Simulation summary

PBEsol run on ZrSn₃O₈ (space group Pmmm) finished: cell volume per atom = 12.4 Å³/atom
PBEsol run on TaP (space group I4₁md), uniaxial [001] strain of -2.4% finished: cell volume per atom = 15.3 Å³/atom